DFT results

ScMg2Au4Zn (R-3m, no. 166); r²SCAN; permittivity at 633 nm (ε1): -13; permittivity at 633 nm (ε2): 15
TaPt3Zn2 (P4/mmm); r²SCAN; permittivity at 633 nm (ε1): -6.0; permittivity at 633 nm (ε2): 24
Fe5Ni2Pt (I4/mmm); r²SCAN; permittivity at 633 nm (ε1): -6.1; permittivity at 633 nm (ε2): 25
Sr2Rh5Zn12 (R-3m, no. 166); r²SCAN; permittivity at 633 nm (ε1): -3.7; permittivity at 633 nm (ε2): 16
La2IrZn2 (C2/m); r²SCAN; permittivity at 633 nm (ε1): -1.7; permittivity at 633 nm (ε2): 16
CaLa3Bi4 (Pm-3m, no. 221); r2SCAN+rVV10; permittivity at 633 nm (ε1): 6.6; permittivity at 633 nm (ε2): 7.8
Zr4SnSbN2 (P-6m2, no. 187); r²SCAN; permittivity at 633 nm (ε1): 0.81; permittivity at 633 nm (ε2): 20
Hg2TaF6 (Cmmm, no. 65); r2SCAN+rVV10; permittivity at 633 nm (ε1): 0.26; permittivity at 633 nm (ε2): 0.15